Ge2 Pd6 Si1 (P$\bar{6}$); r²SCAN (remark: doubtful: it includes the strain energy of another functional's geometry); formation energy referenced to the P$\bar{6}$2m phases of Pd$_2$Si and Pd$_2$Ge 4.286 meV per atom
intermetallic MnBi(11$\bar{2}$0) slab (P6$_3$/mmc), 8.4 Å thick layer; MS2; mean density of states in a window of roughly ±0.2 eV centred on E$_F$ 0.449 states/eV per atom; DOS spin polarization near E$_F$ -11.70 %; max. atomic spin moment m$_s$ 3.788 μ_B